Simulation summary

compound; space group; case; theory; result
AgHgZnInSeS3; P2221, orthorhombic; -; DFT-r2SCAN; ΔEf -0.56 eV/atom
K2NaP; R3m; -; DFT-HSE06; calculated VBM–CBM gap 1.05 eV
Pd2P3S; C2/c, monoclinic; -; r2SCAN+rVV10; "rigidity modulus 36 GPa; modulus of elasticity in tension 96 GPa"
Ni2In-type Cs2Pt; -; -; optB86b-vdW; ΔEf 0.09 eV/atom
Be2SiAs2Te; I-4m2, tetragonal; (100) surface; r2SCAN+rVV10; surface energy σ 0.97 J m-2
Nb3S4; P63/m, hexagonal; -; DFT-r2SCAN; bulk modulus B 94 GPa
ZnAlAsSe; R3m, rhombohedral; temperature: 300; r2SCAN+rVV10; "highest principal lattice thermal conductivity (LTC) at 300 K from an r2SCAN phonon BTE calculation 20.10 W m⁻¹ K⁻¹; mean κ_lat at 300 K with no phonon–isotope scattering (r2SCAN phonon BTE) 19.82 W m⁻¹ K⁻¹; 4ph scattering rate Γ_4ph normalised by the total rate for heat-carrying modes at 300 K (BTE with r2SCAN force constants) 13.2 %; mean free path above which phonons carry half of the heat at 300 K (Boltzmann transport, r²SCAN) 88.8 nm; a-axis lattice thermal conductivity at 300 K (r2SCAN, phonon BTE) 20.10 W m⁻¹ K⁻¹; r2SCAN lattice thermal conductivity κL in the b direction at 300 K from the phonon Boltzmann equation 20.10 W m⁻¹ K⁻¹"
TiTa3; R3m, rhombohedral; -; DFT-r2SCAN; net magnetic moment μ 0.00 μ_B/atom
LuAl4C3N; P3m1; (01-11) surface; DFT-r2SCAN; surface energy σ 1.81 J m-2
ScAlO3; P63/mmc, hexagonal; -; DFT-r2SCAN; calculated VBM–CBM gap 4.58 eV
Bi3Mg2Sb3O14; P1, triclinic; -; Meep, on r2SCAN with the gap of HSE06; "WGP extinction ratio at 193 nm 35.4 dB; pass-axis transmittance of the wire grid at 193 nm 21 %"
BiGaGe2Te6; R3; -; DFT-HSE06; calculated smallest valence-to-conduction band separation at the same k-point 1.28 eV
BeSiP2; I-42d, tetragonal; -; r2SCANh; net magnetic moment μ 0.00 μ_B/atom
Mg2NbO2F3; Pmn21; temperature: 300, mass of: Nb, mass: 24.3; Boltzmann equation in PET-MAD, on a structure that the potential relaxed and DFT didn't, with Nb's mass set to 24.3; "relative coherence contribution to the lattice thermal conductivity at 300 K (BTE, machine-learned potential, mass of one element modified) 3.97 %; MLP-BTE ratio of four-phonon to total scattering for heat-conducting modes at T = 300 K, with the mass of one atomic species altered 5.5 %; mean free path above which phonons carry half of the heat at 300 K (Boltzmann transport equation, machine-learned potential, altered mass for one element) 18.0 nm; κL along a at 300 K (MLIP + BTE, one element's mass changed) 18.82 W m⁻¹ K⁻¹; κL along b at 300 K (BTE, MLIP, one element's mass modified) 5.01 W m⁻¹ K⁻¹; c-axis lattice thermal conductivity κl at T = 300 K from Boltzmann transport with a machine-learning force field (MLFF) and a modified mass for one atomic species 11.34 W m⁻¹ K⁻¹"
zinc-blende BeSe; F-43m; temperature: 300, mass of: Be, mass: 24.3; Boltzmann equation in r2SCAN+rVV10, with Be's mass set to 24.3; "off-diagonal share of the phonon thermal conductivity at 300 K from r2SCAN Boltzmann transport with one atomic species assigned a different mass 0.51 %; four-phonon contribution to the total scattering rate of heat-carrying phonons at 300 K with one element's mass modified (BTE, r2SCAN) 7.0 %; phonon MFP at 50% κL accumulation at 300 K from the r2SCAN BTE with the atomic mass of one element modified 147.5 nm; BTE-calculated LTC along the a axis at 300 K using r2SCAN with one element assigned a different mass 67.40 W m⁻¹ K⁻¹; κl,b (300 K, BTE, r2SCAN, mass substitution on one element) 67.40 W m⁻¹ K⁻¹; c-axis lattice thermal conductivity at 300 K from the Boltzmann transport equation in r2SCAN with the atomic mass of one element altered 67.40 W m⁻¹ K⁻¹"
BONH2; P21, monoclinic; -; HSE06+D3; net magnetic moment μ 0.00 μ_B/atom
Na2Pb2Te3; R-3m, rhombohedral; -; r2SCAN+rVV10; net magnetic moment μ 0.00 μ_B/atom
Sr3Ca6Sn2GeS12; Pmm2, orthorhombic; -; r2SCAN+rVV10; bulk modulus B 57 GPa
Cs5Co9CuAs10; P4/n, tetragonal; -; DFT-r2SCAN; "crystallographic density Dx 6.05 g/cm^3; E_hull (compound itself excluded from the hull) 21 meV per atom; cohesive energy (E_coh) 3.49 eV/atom; density of states at the Fermi energy 0.44 per eV per atom"
Li5Al3B2Te10; I-4, tetragonal; -; B3LYP; calculated VBM–CBM gap 3.25 eV
Mn3Ta6O11; P-3m1, trigonal; -; r2SCAN+U; ΔEf -2.45 eV/atom
PdTe2; Pa-3, cubic; spin-orbit: if heavy; Eliashberg theory (on r2SCAN's linear response, with PBEsol's spin-orbit correction); "clean-limit coherence length (r2SCAN, with any SOC correction) 52 nm; λ⟨ω²⟩ (r2SCAN, with any SOC correction) 116 meV²"
Zn2Sn3O8; P63mc, hexagonal; -; DFT-HSE06; atomic volume 12.2 Å³ per atom
Cs2NaPt3IrTe6; R-3m, rhombohedral; (0001) surface; r2SCAN+rVV10; valence band maximum below the vacuum level 2.83 eV